## bare (110)-oriented molybdenum surface, Hf atom (bonded to 3 N and 5 C) of intact adsorbed HfCp(NMe2)3, surface coverage 0.89 nm⁻²
PBEsol ΔSCF on r2SCAN+rVV10 geometries results
remark: not checked against measurements; less sure for a transition metal in a compound
core-level Hf 4f7/2 binding-energy shift (relative to Hf bonded to 3 N and 5 C in gaseous HfCp(NMe2)3, after adding the adsorbate-free surface's work function): 0.11 eV

## the gas-phase oxidative addition Ru(dmbd)(CO)2 + HCl → RuH(dmbd)Cl(CO)2, dmbd: 2,3-dimethylbutadiene
ωB97M-V//ωB97X-D3(BJ) results
Eckart κ(T) for the highest transition state at T = 100 °C: 1
Eckart κ(T) for the highest transition state at T = 200 °C: 1
Eckart κ(T) for the highest transition state at T = 300 °C: 1
Eckart κ(T) for the highest transition state at T = 400 °C: 1

## α-quartz O₂Si (P3₂21, no. 154), substitutional P impurity at the Si site neighboring a substitutional As impurity at the Si site, charge -1, spin 1/2, about C1 symmetry, nucleus: O with 1 Si at 1.57 Å and 1 As at 1.93 Å, 1.93 Å from the atom with the most spin
DFT-HSE06 results
remark: this charge is never the stable one
Fermi contact hyperfine coupling a_iso of ¹⁷O: -18.4 MHz
electron–nuclear dipolar coupling constant T for ¹⁷O (A∥ = A_iso + 2T): -9.52 MHz
e²qQ/h for ¹⁷O: -3.30 MHz
η: 0.83
Voronoi spin population of the atom: 0.065 electrons
s-projected spin magnetization within the atom's PAW sphere: 0.002 electrons

## the gas-phase dissociative electron attachment e⁻ + Mn(allyl)2 → Mn(allyl) + allyl⁻
r2SCAN-D4//ωB97X-D3(BJ) results
remark: not checked against measurements; a ground state's spin is unsure
thermodynamic threshold (T = 0 K): 1.91 eV

## gas-phase reaction ZnH(OH) → Zn + H2O
transition-state theory on PBE0-D3(BJ) results
remark: not checked against measurements
log10 of the high-pressure-limit rate constant in s⁻¹ at 200 °C: -15.8
log10 of the high-pressure-limit rate constant in s⁻¹ at 300 °C: -10.5
log10 of the high-pressure-limit rate constant in s⁻¹ at 400 °C: -6.9

## amorphous In-Ga-O with In:Ga = 2:1, In atom (neighbours O at 2.07, 2.13, 2.19, 2.20 and 2.25 Å; H at 1.85 Å; nearest metal In at 3.13 Å; 1.85 Å from the defect) at interstitial H (charge -1; as H on metal; nearest metals In at 1.9 Å, Ga at 2.4 Å, In at 2.6 Å, Ga at 2.9 Å and In at 3.0 Å)
LAK on r2SCAN geometries results
remark: such values missed their lab check, which had only other elements; a learned potential made the glass; usually not the lowest form at this charge
¹¹⁵In quadrupolar coupling constant C_Q: -121 MHz
quadrupole asymmetry parameter η: 0.53

## monoclinic HfO₂, substitutional W impurity at the Hf site, N↑ − N↓ equivalent to 0 μB at q = +2 and 1 μB at q = +1
DFT-r2SCAN results
remark: such energies were too low in their lab check
vertical PL energy, conduction band electron captured by the defect at q = +2: 1.52 eV
vertical excitation energy from the defect level to the CBM, initial charge state +1: 3.21 eV

## reaction N2H4* → 2 NH2* on Ru(0001) precovered with 1.9 (EtCp) per nm², surface cell area 1.59 nm²
harmonic transition-state theory on optB88-vdW//rev-vdW-DF2 results
remark: the same calculation in rev-vdW-DF2 missed its lab check on clean surfaces' barriers
log10(k_f/s⁻¹) at 200 °C: 11.3
log10(k_f/s⁻¹) at 300 °C: 11.6
log10(k_f/s⁻¹) at 400 °C: 11.9
300 °C reverse rate constant per site at unit coverages, log10(k/s⁻¹): -5.5

## HfO₂ (Pbcn, SG 60) with germanium at 18.8% of cation sites, unstressed, disorder represented by a single Hf₂₆Ge₆O₆₄ quasirandom cell
r2SCAN+rVV10 results
remark: not checked against measurements; the monoclinic phase is strongly distorted
ΔE vs. monoclinic (P2_1/c): 26.4 meV per formula unit

## non-crystalline In–Ga–Zn oxide with [In]:[Ga]:[Zn] = 1:3:6, Zn atom (bonded to 4 O; to 5 O without the defect; 3.17 Å from the defect) at interstitial H (charge -1; as a hydroxyl; nearest metals Ga at 2.4 Å, Zn at 2.5 Å, Zn at 2.6 Å, Zn at 2.7 Å and Ga at 2.9 Å)
HSE06 on r2SCAN geometries results
remark: such values missed their lab check; a learned potential made the glass; metals trap two of the electrons, and in HSE06 such forms are almost never as stable as charge +1; includes a lasting rearrangement of the glass; the sign means little, as η is near 1
zinc-67 quadrupolar coupling C_Q: -11.1 MHz

## reaction CHNH2* → NH2* + CH* on Si/Ti-terminated C54-TiSi2(131) (axes a < b < c)
harmonic transition-state theory on optB88-vdW//rev-vdW-DF2 results
remark: the same calculation in rev-vdW-DF2 missed its lab check on barriers
log10(k_f/s⁻¹) at 200 °C: 6.5
log10(k_f/s⁻¹) at 300 °C: 7.7
log10(k_f/s⁻¹) at 400 °C: 8.6
300 °C reverse rate constant per site at unit coverages, log10(k/s⁻¹): 0.2

## amorphous In-Ga-Zn oxide (In:Ga:Zn = 3:1:1), O atom (neighbours Ga at 1.83 Å (which has 4 O), Zn at 1.86 Å (4 O), In at 2.04 Å (5 O); 3.11 Å from the defect) at an O vacancy (charge 0; the missing O was bonded to 1 In and 3 Zn; nearest metals In at 1.2 Å, Zn at 2.0 Å, Zn at 2.4 Å, Zn at 2.8 Å and Zn at 3.3 Å)
LAK ΔSCF on r2SCAN geometries results
remark: not checked against measurements; a learned potential made the glass
O 1s binding energy relative to the average for oxygen in the defect-free film: -0.07 eV